Computed values

Calculations on beta-RbCO₂ with PBEsol0 yield a calculated largest spacing between adjacent energy levels near the Fermi level of 5.490 eV and a calculated electronic gap between occupied and empty levels of 5.490 eV.

Calculations on the neutral Ga vacancy (V_Ga) in Ga₂Al₅BAs₈ (No. 42) (32 atoms per supercell) with HSE06 yield a calculated largest spacing between adjacent energy levels near the Fermi level of 1.342 eV and a calculated electronic gap between occupied and empty levels of 0.000 eV.

With optB88-vdW, we obtain for a Fe-on-Cu substitution (Fe_Cu) in Mg₂NiCu (No. 225) (on 1 of 8 sublattice sites) a DOS near E_F (about ±0.4 eV) of 0.535 states/eV per atom, a degree of spin polarisation around E_F of -20.41 %, a net spin magnetisation per cell of 2.821 Bohr magnetons and a largest single-site spin moment (m_max) of 2.574 Bohr magnetons.

Calculations on a neutral Au-on-Sc antisite in ScPdAuAg (I-4m2) (32-atom cell, from the pure elements) with GGA-PBEsol yield an energy of formation of 2.1 eV.